Computed values

1. As1 In3 P2 in Imm2: r2SCAN+D3(BJ)-ATM calculated band gap 0.74 eV
2. Sc2GeHfO7 in Cm: B3LYP calculated band gap 6.54 eV
3. O6 Sr2 Ti1 Zr1 in P4mm: r2SCAN+rVV10 calculated band gap 2.26 eV
4. Mo1 Rb4 S4 in P-43m: HSE03 calculated band gap 1.31 eV
5. HfS2 in P-3m1, on the lattice of NbS2: PBE+D3(BJ) calculated band gap 0.00 eV [observed: unstrained HfS2 (C6): band gap = 1.96 eV (indirect)]
6. Al1 N1 Ti3 in Pm-3m, ε_biax = +0.75% in the (001) plane: HSE03 calculated band gap 0.00 eV
7. ordered MoSe0.5Te1.5 in P3m1: DFT (LDA) calculated band gap 0.56 eV
8. In2 O6 Sn3 in I4/mmm: DFT-PBEsol (remark: doubtful: the gap is so narrow that the bands may be crossed or inverted) calculated band gap 0.12 eV
9. Ga3 In2 Ti3 in P-6m2, using the Sc3In2Ga3 cell parameters: DFT-PBEsol calculated band gap 0.00 eV
10. gallium(II) sulfide, 2D sheet: DFT-PBEsol calculated band gap 2.49 eV
11. Mg2 O3 Zn1 in P-3m1, -2.4% (0001) biaxial strain, out-of-plane dimension fixed: GW (G0W0@PBE) calculated band gap 5.45 eV
12. AuCdIn8 in C222: RPBE calculated band gap 0.00 eV
13. I2 S1 Sb2 Se1 in Pmn21: r2SCAN+rVV10 calculated band gap 1.69 eV
14. O5 Ti1 W1 in I4mm, external pressure of 16 GPa: vdW-DF-cx calculated band gap 0.95 eV
15. A-type yttrium(III) oxide, [11-20], [0001] shear strain component = +3%: DFT (LDA) calculated band gap 4.10 eV [observed: unstrained Y2O3 (Ia-3): band gap = 5.5 eV]
16. Fe2 K1 Se3 in Cmcm: AM05 calculated band gap 0.00 eV
17. NbZrSiO6 in P3m1: MS2 calculated band gap 0.00 eV
18. rock-salt CaO in Fm-3m, at 12 GPa: GW (G0W0@LDA) calculated band gap 6.11 eV [observed: CaO (NaCl type, Fm-3m) at ambient pressure: band gap = 7.0 eV (approximate value)]
19. ZrPtSi in Pnma, -3% biaxial strain in the (001) plane: PBE0+D3(BJ)-ATM calculated band gap 0.00 eV
20. N2 O1 Ti2 in Cmc21, using the Ge2N2O cell parameters: DFT-PBEsol calculated band gap 2.02 eV
21. Bi3SbSeTe5 in Cm, +2% biaxial strain in the (100) plane: PBE+D3(BJ) (remark: doubtful: the gap is so narrow that the bands may be crossed or inverted) calculated band gap 0.08 eV
22. sodium hydrogen fluoride in R-3m, [0001] axis strained uniaxially by -3.6%: HSE06@PBE calculated band gap 8.98 eV
23. yttrium scandate in Imma: DFT-PBE calculated band gap 3.58 eV [observed: YScO3 (phase not stated): band gap = 5.8 eV (film, co-sputtered on Ge)]
24. zinc metasilicate in C2/m: DFT-PBE calculated band gap 2.70 eV